| Crystal | Space group | Case | Functional | Remark | Result |
|---|---|---|---|---|---|
| wurtzite AlN | P63mc | C on Al's site, charge 0, spin 1/2, about Cs symmetry, nucleus: Al with 4 N at 1.87 to 2.00 Å, 3.08 Å from the atom with the most spin, mean of 2 alike | DD-PBE0 on HSE06 geometries | the sign means little, as η is near 1 | quadrupole coupling constant CQ(²⁷Al) 5.35 MHz |
| corundum (Al2O3) | - | Al-site Hf, charge 0, spin 1/2, about C3 symmetry, nucleus: Al with 6 O at 1.86 to 2.00 Å, 2.78 Å from the atom with the most spin | PBEsol on HSE06 geometries | - | quadrupole coupling constant CQ(²⁷Al) 2.04 MHz; spin-up minus spin-down electron count in the atom's Voronoi cell 0.010 electrons |